compound & case & theory & remark & ΔEf^eff vs. stoichiometric bulk at 300 °C [eV] \\
\hline
silicon vacancy defect on the (001) surface (Si termination) of C11b-structured MoSi₂ & ideal cut, lowest-energy termination & PBEsol & not checked against measurements; this ideal face wouldn't be stable in equilibrium; may not be converged with the cell's size & 0.41 \\